DFT results

crystal	space group	case	functional	remark	result
Hf<sub>2</sub>PdP<sub>2</sub>	No. 194	(10-10)-oriented surface, 13.5 Å film	r²SCAN	-	density of electronic states g(E) within roughly 0.2 eV on either side of the Fermi level 0.300 states/eV per atom
Mg<sub>8</sub>AuAl<sub>2</sub>	No. 71	(001)-oriented surface, 21.4 Å film	r2SCAN+rVV10	-	density of electronic states g(E) within roughly 0.2 eV on either side of the Fermi level 0.362 states/eV per atom
ZrNb<sub>2</sub>WN<sub>4</sub>	No. 156	(11-20)-oriented surface, 7.4 Å film	HSE	-	density of electronic states g(E) within roughly 0.2 eV on either side of the Fermi level 0.233 states/eV per atom
TaVGe	Pnma	(010) surface, 5.1 Å film	GGA-PBEsol	-	density of electronic states g(E) within roughly 0.2 eV on either side of the Fermi level 0.796 states/eV per atom; spin polarization P close to the Fermi level 3.90 %; largest local magnetic moment (spin contribution) 0.647 μ_B
CrRh<sub>4</sub>	-	film, in (110) orientation,, about 13 Å thick ({210} on the underlying cubic axes)	DFT-LDA	-	density of electronic states g(E) within roughly 0.2 eV on either side of the Fermi level 1.450 states/eV per atom; spin polarization P close to the Fermi level 5.38 %; largest local magnetic moment (spin contribution) 1.011 μ_B
MgLa<sub>2</sub>	No. 63	(001)-oriented surface, 14.3 Å film	SCAN+rVV10	doubtful: the cells may differ in a second way, such as a distortion that only some of them made, so their differences needn't come from the stated change	density of electronic states g(E) within roughly 0.2 eV on either side of the Fermi level 1.137 states/eV per atom
TiTa<sub>4</sub>Nb<sub>5</sub>	No. 123	-	r2SCAN+SOC	-	density of electronic states g(E) within roughly 0.2 eV on either side of the Fermi level 1.526 states/eV per atom
Zr<sub>2</sub>Ta<sub>2</sub>Rh	No. 139	-	vdW-DF-C09	-	density of electronic states g(E) within roughly 0.2 eV on either side of the Fermi level 0.984 states/eV per atom
Hf<sub>8</sub>Al	No. 139	(001)-oriented surface, 6.4 Å film	r²SCAN	-	density of electronic states g(E) within roughly 0.2 eV on either side of the Fermi level 1.027 states/eV per atom
Mn<sub>3</sub>Ni	No. 194	-	mBEEF	-	density of electronic states g(E) within roughly 0.2 eV on either side of the Fermi level 0.613 states/eV per atom
tetragonal VIr	-	(101)-oriented surface, 4.4 Å film	HSE	doubtful	density of electronic states g(E) within roughly 0.2 eV on either side of the Fermi level 0.786 states/eV per atom
Fe<sub>4</sub>Ni<sub>5</sub>	-	film, in (100) orientation,, about 11 Å thick ({110} on the underlying cubic axes), with Ru for the outermost Fe	HISS	-	density of electronic states g(E) within roughly 0.2 eV on either side of the Fermi level 0.229 states/eV per atom; spin polarization P close to the Fermi level -1.83 %; largest local magnetic moment (spin contribution) 3.414 μ_B
Rb<sub>2</sub>NaHgF<sub>6</sub>	No. 87	(100)-oriented surface, 6.1 Å film	r2SCAN+SOC	-	density of electronic states g(E) within roughly 0.2 eV on either side of the Fermi level 1.069 states/eV per atom
NbRhAu	No. 107	(110)-oriented surface, 11.9 Å film	r2SCAN+D3(BJ)	-	density of electronic states g(E) within roughly 0.2 eV on either side of the Fermi level 0.589 states/eV per atom
IrCo<sub>8</sub>	No. 139	-	HSE	-	density of electronic states g(E) within roughly 0.2 eV on either side of the Fermi level 0.413 states/eV per atom; spin polarization P close to the Fermi level -51.41 %; largest local magnetic moment (spin contribution) 2.046 μ_B
Pt<sub>5</sub>In	No. 65	(010)-oriented surface, 11.9 Å film	GGA-PBEsol	-	density of electronic states g(E) within roughly 0.2 eV on either side of the Fermi level 0.980 states/eV per atom
LaScPt<sub>2</sub>Ge<sub>2</sub>	No. 164	(10-10)-oriented surface, 7.6 Å film	vdW-DF-C09	-	density of electronic states g(E) within roughly 0.2 eV on either side of the Fermi level 0.694 states/eV per atom
Y<sub>2</sub>PtSi	-	film, in (001) orientation,, about 7 Å thick (on the ordered crystal's own axes), with Sc for the outermost Y	GGA-PBEsol	-	density of electronic states g(E) within roughly 0.2 eV on either side of the Fermi level 0.519 states/eV per atom
MgLaRhGe2	I-4m2	(100) surface, 8.3 Å film	r²SCAN	-	density of electronic states g(E) within roughly 0.2 eV on either side of the Fermi level 0.533 states/eV per atom
Ru<sub>2</sub>AlP	No. 63	-	SOGGA	-	density of electronic states g(E) within roughly 0.2 eV on either side of the Fermi level 0.358 states/eV per atom
V<sub>3</sub>S<sub>4</sub> (trivanadium tetrasulfide)	No. 12	(010)-oriented surface, 4.8 Å film	GGA-PBEsol	not the ground state	density of electronic states g(E) within roughly 0.2 eV on either side of the Fermi level 0.608 states/eV per atom; spin polarization P close to the Fermi level 8.43 %; largest local magnetic moment (spin contribution) 1.521 μ_B
Hf<sub>3</sub>O	No. 182	(11-20)-oriented surface, 5.5 Å film	r²SCAN	-	density of electronic states g(E) within roughly 0.2 eV on either side of the Fermi level 0.844 states/eV per atom
Zr<sub>2</sub>NiCu	No. 11	(010)-oriented surface, 6.2 Å film	HSE	-	density of electronic states g(E) within roughly 0.2 eV on either side of the Fermi level 0.747 states/eV per atom
BaGa<sub>2</sub>Ge<sub>2</sub>	No. 164	(10-11)-oriented surface, 13.4 Å film	r²SCAN	-	density of electronic states g(E) within roughly 0.2 eV on either side of the Fermi level 0.105 states/eV per atom
Zr<sub>4</sub>N<sub>3</sub>	No. 139	(100)-oriented surface, 6.8 Å film	r2SCAN+D3(BJ)	-	density of electronic states g(E) within roughly 0.2 eV on either side of the Fermi level 0.486 states/eV per atom
ZnSnSbBi	No. 160	(11-20)-oriented surface, 6.8 Å film	GGA-PBEsol	-	density of electronic states g(E) within roughly 0.2 eV on either side of the Fermi level 0.576 states/eV per atom
La<sub>2</sub>O	No. 123	-	GGA-PBEsol	-	density of electronic states g(E) within roughly 0.2 eV on either side of the Fermi level 0.945 states/eV per atom; mean carrier speed at the Fermi energy 4.248 10⁵ m/s
NdNiSb<sub>2</sub>	No. 129	-	PBEsol+U	-	density of electronic states g(E) within roughly 0.2 eV on either side of the Fermi level 1.275 states/eV per atom; spin polarization P close to the Fermi level 57.35 %; largest local magnetic moment (spin contribution) 3.581 μ_B
La2O3-type diuranium trinitride	-	-	DFT-LDA	-	density of electronic states g(E) within roughly 0.2 eV on either side of the Fermi level 1.277 states/eV per atom; spin polarization P close to the Fermi level 50.16 %; largest local magnetic moment (spin contribution) 1.031 μ_B
NbVMo3	Cmcm	(001) surface, 8.8 Å film	HSE	-	density of electronic states g(E) within roughly 0.2 eV on either side of the Fermi level 0.549 states/eV per atom
MoMnIrSi	F-43m	(110) surface, 4.2 Å film	vdW-DF	doubtful	density of electronic states g(E) within roughly 0.2 eV on either side of the Fermi level 0.721 states/eV per atom; spin polarization P close to the Fermi level -4.35 %; largest local magnetic moment (spin contribution) 3.554 μ_B
Hf<sub>4</sub>Zr<sub>2</sub>CN<sub>5</sub>	No. 12	(010)-oriented surface, 14.5 Å film	SOGGA	-	density of electronic states g(E) within roughly 0.2 eV on either side of the Fermi level 0.359 states/eV per atom